Computed values

We ran HSE06 on a (110)-oriented surface of PtFeSc2 (P4/mmm) (9.0 Å slab) and found that its magnetic moment is 0.5 Bohr magnetons per atom. We ran PBEsol on NiPd2Co (R3m) and found that its magnetic moment is 0.8 Bohr magnetons per atom. When a (10-10)-oriented surface of Ni8Co3Fe (P-31m) (7.4 Å slab) is calculated with r2SCAN, the magnetic moment is 1.2 Bohr magnetons per atom. When a (10-11)-oriented surface of Pt6Co7 (R-3m) (8.1 Å slab) is calculated with r2SCAN, the magnetic moment is 1.3 Bohr magnetons per atom. We ran PBEsol on a (11-20)-oriented surface of Al3Ag3Co (R3m) (7.1 Å slab) and found that its magnetic moment is 0.2 Bohr magnetons per atom. We ran LDA on Mn2IrRh2PtAlGa (I212121) and found that its magnetic moment is 1.1 Bohr magnetons per atom. We ran PBEsol on a slab cut parallel to the (001) plane of Rh5Cr2 (~10 Å thick ({11-23} of the parent hexagonal lattice), outermost Rh replaced by Ir) and found that its magnetic moment is 0.2 Bohr magnetons per atom. When a slab cut parallel to the (100) plane of ordered Hf0.5Ti0.5VO4 (with a thickness of about 10 Å, orientation given in the ordered crystal's own axes) is calculated with HISS, the magnetic moment is 0.2 Bohr magnetons per atom.